First-principles data

Compound, Space group, Case, Functional, Atomic volume [Å³ per atom]
orthorhombic La2 Pt1, "Pnma, No. 62", non-spin-polarized, r²SCAN, 35.1
CuAl5Se8, F-43m, -, r2SCAN+rVV10, 20.7
monoclinic K1 Li1 O2 Zn1, "C2/m, No. 12", -, r²SCAN, 12.7
cubic Ba1 Ir2 Pa1, "Fm-3m, No. 225", -, r²SCAN, 22.5